Computed values

GGA-PBE predicts that the Ag(Ru) defect in Ru2CoSn (Fm-3m) (1 out of 16) (remark: doubtful) has a net spin magnetic moment per cell of 24.62 μB. r²SCAN+D3(BJ) gives the Vac(Sb)^× defect (site 3 of 3) in a sheet of BiSb3Se4Te2 (20-atom supercell) (remark: doubtful) a vacuum work function of 5.83 eV. GGA-PBEsol gives a slab model of the (110) surface of lanthanum monoselenide (thickness ~8 Å, Pb replacing the outermost La atoms) an average nearest-neighbor distance of 2.961 Å, a thickness d from the bottommost to the topmost atom of 6.754 Å and a distance from a substituent to the closest unsubstituted atom of the slab of 3.011 Å. RPBE gives a (110)-oriented indium(III) antimonide surface (11.4 Å slab) a VBM depth below vacuum of 4.28 eV. As measured, it has an ionisation energy of 4.84 eV (single crystal, (110) face, 1x1 surface). GGA-PBE gives the Cd(Cu) defect in Au3Cu (P4/mmm) (1 out of 8) an electronic density of states near the Fermi level (within about 0.4 eV) of 0.289 states/eV per atom. GGA-PBE gives the Vac(Si)^× defect in willemite-II silicon nitride (I-43d) (28-atom supercell) a net spin magnetic moment per cell of 4 μB and a max. atomic spin moment ms of 0.705 μB. rev-vdW-DF2 predicts that PtSiSe2TeS (Cm) has a volume per atom of 22.4 Å³/atom. GGA-PBEsol gives a (11-20)-oriented ordered NiS0.5Se0.5 surface (P-6m2) (5.3 Å slab) a surface formation energy of 0.65 J m-2.